Simulation summary

Crystal, Space group, Functional, Remark, Result
Li2PdH4, I4/mmm, "Boltzmann transport at a constant relaxation time (r²SCAN's bands fitted to HSE06's, with spin-orbit coupling)", -, ratio of the best axis's peak power factor with electrons at 600 K to the worst axis's at that doping 1.7; ratio of the best axis's peak power factor with holes at 600 K to the worst axis's at that doping 3.0; complexity factor with 10²¹ holes per cm³ at 600 K 3.1
RbAu, I41/amd, DFT-r2SCAN, -, magnetic moment 0.00 μB/atom
FeRhO3, R-3, "r²SCAN+U, averaged at 300 K", -, mean hole mass 5.50 mₑ
K2Zr(BO3)2, R-3m, DFT-r2SCAN, -, static dielectric constant 9.0
CaPb2Cl6, P-62m, vdW-DF-cx, -, volume 23.6 Å³/atom
K3MoO3(PO4), C2/m, DFT-r2SCAN, -, density 3.21 g/cm³; energy above competing phases -17 meV/atom; cohesive energy 5.00 eV/atom
Cs2SnH2Cl4, C2/m, r²SCAN+rVV10, -, density 3.41 g/cm³; energy above competing phases 84 meV/atom; cohesive energy 3.06 eV/atom
KBi2CuS4, C2/m, r²SCAN+rVV10, -, calculated least direct gap 1.28 eV
TaSb, P-6m2, "PET-OMAD, quasi-harmonic to first order (on a structure that the potential relaxed and DFT didn't)", -, mean linear thermal expansion at 300 K by a learned potential 7.0 10⁻⁶/K; mean linear thermal expansion from 300 to 1000 K by a learned potential 7.2 10⁻⁶/K; mean Grüneisen parameter at 300 K by a learned potential 1.41; thermal expansion along a at 300 K by a learned potential 8.0 10⁻⁶/K; thermal expansion along b at 300 K by a learned potential 8.0 10⁻⁶/K; thermal expansion along c at 300 K by a learned potential 4.9 10⁻⁶/K
IrBr2F2, Cmmm, rev-vdW-DF2, -, density 7.19 g/cm³; energy above competing phases -58 meV/atom; states at Fermi level 0.54 per eV per atom
CsPtAg, P-6m2, DFT-r2SCAN, -, formation energy 0.15 eV/atom
Rb2KGe3Cl9, P3c1, r²SCAN+rVV10, -, volume 29.3 Å³/atom
TaMnFeRu, F-43m, DFT-r2SCAN, -, calculated band gap 0.00 eV
TlAgTe2, R-3m, DFT-PBE, -, magnetic moment 0.00 μB/atom
ScHf2Si2, P4/mbm, DFT-r2SCAN, -, "spin polarisation of the current, negative for the minority spin 19 %; lowest plasma frequency of any direction 2.68 eV; highest plasma frequency of any direction 2.96 eV; resistivity times mean free path 19.8 10⁻¹⁶ Ω m²; resistivity times mean free path, along the best axis 17.4 10⁻¹⁶ Ω m²; resistivity times mean free path, along the worst axis 21.3 10⁻¹⁶ Ω m²"
KNa4H4F, I4/m, r²SCAN+rVV10, -, formation energy -0.81 eV/atom
SrIn4P, Cmcm, DFT-r2SCAN, -, formation energy -0.40 eV/atom
orthorhombic lithium magnesium nitride, -, DFT-r2SCAN, -, electronic permittivity by r2SCAN 4.57
CuHg2Cl2, P-4m2, optB86b-vdW, -, largest atomic moment 0.23 μB; magnetisation 0.03 T; size of the spin polarisation at Fermi level 67 %; lead of parallel spins over the best other order 10 meV per magnetic atom
CsNb3Te6, P-1, DFT-r2SCAN, -, magnetic moment 0.00 μB/atom
SmTm, Fd-3m, "PBEsol, quasi-harmonic to first order", -, mean linear thermal expansion at 300 K by PBEsol 10.7 10⁻⁶/K; mean linear thermal expansion from 300 to 1000 K by PBEsol 11.3 10⁻⁶/K; mean Grüneisen parameter at 300 K by PBEsol 0.96
hexagonal potassium lanthanum fluoride, P-6, DFT-r2SCAN, -, calculated band gap 7.19 eV
NaB5C, P4mm, DFT-r2SCAN, -, "electronic permittivity 5.49; lowest optical vibration at Γ 150 cm⁻¹; highest vibration at Γ, with the longitudinal shift 1367 cm⁻¹"
YNiN, P42/mmc, DFT-r2SCAN, -, volume 14.3 Å³/atom
ScNi5H4, C2/m, DFT-r2SCAN, -, volume 7.9 Å³/atom
Hg3Ga2S2Br4, P-1, r²SCAN+rVV10, -, volume 27.7 Å³/atom
KBO2, R-3m, DFT-HSE06, without LO-TO splitting, highest zone-center phonon 2017 cm-1
Cs3Zr4Se8, Pm, "r²SCAN+rVV10, from the Fermi surface", -, mean plasma frequency 2.22 eV
HfS3, P21/m, r²SCAN+rVV10, -, density-of-states mass of the electrons 1.36 mₑ; electron mass in the lightest direction 0.28 mₑ; electron mass in the heaviest direction 14.25 mₑ; electrons' distance to the next band at their edge 0.79 eV; density-of-states mass of the holes 2.13 mₑ; hole mass in the lightest direction 0.41 mₑ
manganese sulfide, P63/mmc, r²SCAN+rVV10, -, electron effective mass 0.78 m_e
TaO2I, Cmcm, r²SCAN+D4, -, volume 19.3 Å³/atom
BaPdCuSb2, I-4m2, r²SCAN+rVV10, -, volume 24.1 Å³/atom